First-principles data

With r²SCAN+rVV10, we obtain for a near-interface C dangling bond with three Si back-bonds at SiO2 on both polar faces of 4H-SiC, in model 3 (0.7 Å into the 4H-SiC from interface 2, the C face, (000-1), of 4H-SiC against SiO2, total charge 0, reaction: C• + H2 → C-H + H) (remark: one path at one site in one model; the same calculation in HSE06 missed its lab check) a relative energy of the initial state (zero: separated neutral dangling bond and H2 gas molecule) of -0.05 eV, an energy of the transition state with respect to the neutral dangling bond plus free H2 of 0.24 eV, an energy change from the isolated neutral dangling bond and gaseous H2 to the final state of 0.07 eV and a ΔE_rxn (separated reactants → separated products) of 0.18 eV.